Computed values

compound; space group; theory; net moment [μB/atom]
CuSb₃₁O₄₈; P1; r2SCANh; 0.00